With finite-field PBEsol, we obtain for those unreacted O-H bonds that were held in place (1 per cell) around the step O-MoOCl3* + NH3 → O-MoOCl2(NH2)* + HCl (earlier: MoOCl4 binds at O-H and loses Cl as HCl) on α-cristobalite SiO2(101) surface with 4.9 single silanol groups per nm² (1.6 nm² cell) (remark: not checked against measurements; the product may have lower forms; each bond is taken as a local mode) a sum of the infrared intensities of their stretching vibrations after the step, for light polarized along the surface normal of 2 km/mol.

With finite-field PBEsol, we obtain for those unreacted N-H bonds that were held in place (23 per cell) around the step N-H* + B2H6 → N-B2H5* + H2 on β-Si3N4(0001) (NH2: 6.0 nm⁻², NH: 6.0 nm⁻²) (1.5 nm² cell) (remark: not checked against measurements; each bond is taken as a local mode) a total stretching-mode intensity IIR before the reaction step (surface-normal field) of 214 km/mol.